formula & symmetry & case & functional & remark & Zr 3d core-level shift (CLS) referenced to the ideal bulk crystal [eV] \\
\hline
monoclinic ZrO$_2$ & No. 14 & In atom occupying a Zr lattice site (In$_{\mathrm{Zr}}$), charge -1, atom: Zr with 7 O at 2.00 to 2.29 Å, 3.9 Å from the defect & PBEsol ΔSCF on r2SCAN geometries & such values missed their lab check, which had only other elements & -0.27 \\